1. HfPtS3Se [Pm], atomically thin sheet, 1 layer: rVV10 average electron effective mass 0.39 m_0
2. LaPdGe2Si, film with its surfaces parallel to the (100) planes, about 11 Å thick (on the ordered crystal's own axes), with Y for the outermost La: r²SCAN work function 4.22 eV
3. Sr2ZnPAs [Cmc21], (110) surface, 12.2 Å film: r²SCAN+D3(BJ)-ATM electron affinity 1.68 eV
4. Cs2InCrI6 [Fm-3m], (110) slab, 16.6 Å film: r²SCAN (remark: not the ground state) calculated electronic band gap 0.68 eV
5. RbAuSe [Cmcm], (100) slab, 10.1 Å film: HISS calculated smallest direct gap 2.847 eV
6. BaSi2 [P4332], Y substituting for Ba, 1 in 8: LDA (remark: doubtful: it includes the strain energy of another functional's geometry) substitution energy 0.41 eV
7. Ti2HgBr4 [C2/m]: PET-OMat-S (machine-learned potential) (remark: doubtful: it relaxed to a cell whose proportions differ from the given one's by over 8%) ΔEf -1.09 eV/atom
8. In6GaNAs6 [Cm], neutral In vacancy (site 5 of 6), 42-atom cell, from the pure elements: mBEEF (remark: doubtful: it includes the strain energy of another functional's geometry) formation enthalpy 3.48 eV